First-principles data

- Si3P4 (Fd-3m): MACE-MPA-0 (machine-learned potential) ω_max(Γ) of the simulation cell 445.0 cm-1